Computed values

ZrSe2I2 (C2/m), biaxially strained by +2% in the (001) plane, cell otherwise fixed by r2SCAN+D3(BJ)-ATM → strain energy per atom 5.651 meV atom⁻¹, mean in-plane normal stress in the tension-positive convention 1.315 GPa
NaLiAl2Te4 (I-4) by DFT (r2SCAN) (remark: without LO-TO splitting) → highest Γ-point phonon frequency 324 cm^-1
MgSn5 (R32) by HISS → density of electronic states g(E) within roughly 0.2 eV on either side of the Fermi level 0.518 states/eV per atom
Ru3CdSiGe (I4/mmm), in the Ru3ZnSiGe lattice by DFT (LDA) → density of electronic states g(E) within roughly 0.4 eV on either side of the Fermi level 0.551 states/eV per atom
PbLa2SnO6 (R3) by DFT (r2SCAN) → Debye temperature ΘD from the average sound velocity 289.7 K
strontium zinc oxide (SrZnO2) (P3121) by r2SCAN+D4 → E_form -2.33 eV per atom
Sr3BaS4 (Cmmm) by sX-LDA → calculated minimum vertical band gap 2.816 eV
ScW2B6 (P6/mmm) by PET-OMat-S (machine-learned potential) → E_form -0.45 eV per atom